Simulation summary

At the r2SCAN level, a neutral C vacancy (next to 6 Zr) in Hf2Zr3C2N3 in Cm (30-atom cell) shows an average outward relaxation of the first-neighbor shell around the defect of 0.098 Å and a largest atomic shift in the host crystal of 0.105 Å. According to r2SCAN, the (110) surface of MgZrZn2 in Fm-3m (11.5 Å film) has an average DOS within approximately ±0.2 eV of the Fermi level of 0.497 states/eV per atom. At the r2SCAN level, a neutral Pd-on-P antisite (PdP) (4-fold site) in tetragonal Ca2Pt2Pd2P3 in I-4m2, #119 (36-atom simulation cell, with respect to the elemental phases) shows an energy of formation of 3.27 eV. At the rev-vdW-DF2 level, a (110) thin film of RuPdGa2 (thickness ~9 Å, Sn replacing the outermost Ga atoms) shows an average DOS within approximately ±0.2 eV of the Fermi level of 0.444 states/eV per atom. At the HSE06 level, the (010) facet of monoclinic Ba2AgIn2 in C2/m, #12 (d_slab = 5.2 Å) (remark: doubtful: it includes the strain energy of another functional's geometry) shows an E_surf of 0.52 J m⁻². According to HSE06, the (100) facet of tetragonal La2Ni2Ga in P4/mbm, #127 (d_slab = 7.2 Å) (remark: doubtful: it includes the strain energy of another functional's geometry) has an E_surf of 1.11 J m⁻². At the MS-PBEl level, orthorhombic Ta2Au in Fmmm, #69 (remark: doubtful: it includes the strain energy of another functional's geometry) shows an E_form of -0.15 eV per atom. According to PBEsol, orthorhombic Ba3Ga2Ge2 in Immm, #71 has a cell volume per atom of 30.0 Å^3/atom. At the OFR2 level, monoclinic ZrTiSe4 in P2/m, #10 shows an average DOS within approximately ±0.4 eV of the Fermi level of 0.219 states/eV per atom. According to r2SCAN, the (11-20) facet of rhombohedral LaYAsSb in R3m, #160 (d_slab = 4.3 Å) has an E_surf of 0.93 J m⁻². According to optB88-vdW, a neutral missing Te atom (VTe) (site 1 of 2) in rhombohedral Y8ZnTe4Se3 in R-3m, #166 (32-atom supercell) has an average DOS within approximately ±0.4 eV of the Fermi level of 0.544 states/eV per atom. According to PBEsol, MoAs2 in Cmc21 has an average DOS within approximately ±0.2 eV of the Fermi level of 0.196 states/eV per atom.